Simulation summary

crystal, symmetry, system, theory, remark, result
Ti2PSe2, "R-3m, no. 166", "sheet, 1 layer", DFT (LDA), -, vacuum work function 5.52 eV
TaNbO4F2, "Imm2, no. 44", -, hybrid DFT (HSE06), -, ΔH_mix relative to TaO2F (Imma) and NbO2F (Imma) -1.968 meV/atom
Fe5Pt, "R-3m, no. 166", -, DFT-PBEsol, not the ground state, density of states N(E) averaged over approximately EF ± 0.2 eV 1.079 states/eV per atom; degree of spin polarisation around EF -19.66 %; elastic tensor component C11 131.6 GPa; elastic tensor component C12 135.7 GPa; elastic tensor component C13 137.2 GPa; elastic tensor component C33 200.8 GPa
Co2Pt2Cu3, C2/m, -, PET-OMat-S (machine-learned potential), without LO-TO splitting, maximum zone-center phonon frequency (no LO-TO splitting) 244 1/cm